First-principles data

r2SCAN meta-GGA gives DyMgIn (P-62m, #189) a D_calc of 6.63 g cm⁻³, an energy above the convex hull of competing phases of -78 meV/atom and a density of states at the Fermi level of 0.13 per eV per atom.